Cd₃Zn₃SeTe₅ (space group P3m1, #156) (external pressure of 1.5 GPa) was studied in HSE06, where its cell volume per atom equals 30.1 Å^3/atom.
Pb₃SiO₆ (space group R3̄, #148) was studied in r²SCAN, where its calculated direct gap Eg,dir equals 1.360 eV.
Within PBE0-1/3, ZnBe4S2Se3 (space group Imm2) is found to have a calculated band gap of 4.61 eV.
Within PBEsol, Fe₅NiGa₂ (space group I4/mmm, #139) is found to have a cell volume per atom of 11.5 Å^3/atom.
AuYTe₂ (space group R3m, #160) was studied in vdW-DF2, where its electronic density of states near the Fermi level (within about 0.2 eV) equals 0.127 states/eV per atom.
Within PET-OMat-S (machine-learned potential), TaRu₃Si₂ (space group P4/mmm, #123) (remark: without LO-TO splitting) is found to have an ω_max(Γ) of 402 cm^-1.
Within HSE06, LuScV₂O₈ (space group I4̄m2, #119) is found to have a frequency of the lowest Γ-point optical mode (negative values denote imaginary frequencies) of 109.0 cm^-1.
Within HSE06, Ta4Mo (space group R-3m) is found to have a frequency of the lowest Γ-point optical mode (negative values denote imaginary frequencies) of 121.6 cm^-1.
Zn2ScAl3O8 (space group R-3m) was studied in PBEsol, where its cell volume per atom equals 10.0 Å^3/atom.
Within PET-OMat-S (machine-learned potential), Ga3AlN3P (space group R3m) is found to have a frequency of the lowest Γ-point optical mode (negative values denote imaginary frequencies) of 144.0 cm^-1, an orientation-averaged phonon thermal conductivity at room temperature of 36.98 W/m-K, a lattice thermal conductivity perpendicular to the c axis at room temperature of 36.71 W/m-K, a lattice contribution to the c-axis thermal conductivity at room temperature of 37.52 W/m-K and an isotropic average of the lattice thermal conductivity tensor at room temperature in the absence of isotopic disorder of 38.05 W/m-K.
Within Stillinger-Weber (force field), beta-HgS (shear strain of +2.4% between the [110] and [001] directions) is found to have a strain energy per atom of 1.355 meV/atom and a shearing stress (τ) of 0.711 GPa.
Within DD-RSH-CAM, Ba₂OPo (space group P4/nmm, #129) is found to have a calculated direct gap Eg,dir of 2.906 eV.